## LaY3O6 in No. 206
HSE results
theoretical E_g^dir: 5.53 eV
theoretical E_g^SOC: 5.44 eV

## SrAg8Al4 in No. 139
r²SCAN results
reflectance at 450 nm: 64 %
reflectance at 550 nm: 65 %
reflectance at 633 nm: 70 %
reflectance at 650 nm: 70 %

## RbKGeS3 in No. 12
r2SCAN+rVV10 results
average electron effective mass: 1.00 mₑ

## Sr3Sn2N2 in No. 11
r2SCAN+rVV10 results
DOS at E_F with SOC: 0.19 per eV per atom

## InSnPo in No. 166
HSE results
theoretical band gap: 0.00 eV

## Ca2Zn5Ge in No. 63
r²SCAN results
reflectance at 450 nm: 55 %
reflectance at 550 nm: 58 %
reflectance at 633 nm: 57 %
reflectance at 650 nm: 58 %

## Na2CeAcS4 in No. 10
r2SCAN+rVV10 results
energy above the ground-state hull: 10 meV atom⁻¹
atomisation energy per atom: 4.93 eV per atom
D_calc: 4.37 g/cc
ΔH_f (incl. SOC): -2.081 eV per atom

## Ca2RhCuGa in Imm2
r²SCAN results
L*: 78
a* (CIELAB colour): -2
CIELAB yellow-blue coordinate b*: 3
colour coordinate C* (CIELAB): 4

## Ti3RhIr2 in P4/mmm
r²SCAN results
EFG tensor eigenvalue V_zz for Rh: 5.98 ×10²¹ V/m²
η_Q(Rh): 0.00

## ZrTiCu2 in No. 123
r²SCAN results
L*: 76
a* (CIELAB colour): 1
CIELAB yellow-blue coordinate b*: 7
colour coordinate C* (CIELAB): 7

## Ba5Y8Mn4O21 in No. 87
r2SCAN+U results
mean Bader charge on barium atoms: 1.52 e
mean Bader charge on yttrium atoms: 2.18 e
mean Bader charge on manganese atoms: 1.41 e
mean Bader charge on oxygen atoms: -1.46 e

## La2Ir2Te in No. 194
r2SCAN+rVV10 results
real relative permittivity (n² − k²) at 633 nm: 13
imaginary permittivity ε″ at 633 nm: 19

## BSF in No. 11
r2SCAN+rVV10 results
elastic modulus c46: -0.2 GPa

## RbCrSnS4 in No. 6
r2SCAN+rVV10 shifted to the HSE06 gap results
refractive index in the long-wavelength limit: 2.40
high-frequency dielectric constant ε_∞: 5.77
refractive index at a wavelength of 589 nm: 2.61
long-wavelength birefringence: 0.270
Δn(589 nm): 0.408
direct absorption onset at α = 1 μm⁻¹: 2.59 eV

## Tl2CdBr2Cl2 in No. 40
r2SCAN+rVV10 results
mean Bader charge on thallium atoms: 0.73 e
mean Bader charge on cadmium atoms: 1.08 e
mean Bader charge on bromine atoms: -0.60 e
mean Bader charge on chlorine atoms: -0.67 e

## UNp5S6 in C2/m
r²SCAN results
Np–S nearest-neighbor distance: 2.81 Å
U–S nearest-neighbor distance: 2.82 Å